First-principles data

crystal & case & method & remark & isotropic ²⁵Mg hyperfine coupling a [MHz] & axial ²⁵Mg hyperfine coupling b (A∥ = a + 2b) [MHz] \\
\hline
rocksalt MgO & Pd dopant on a Mg site (Pd$_\text{Mg}$), charge 0, spin 1, about Oh symmetry, nucleus: Mg with 6 O at 2.04 to 2.11 Å, 4.24 Å from the atom with the most spin, mean of 6 alike & HSE06 & the isotropic part lacks core polarization & -1.75 & -0.24 \\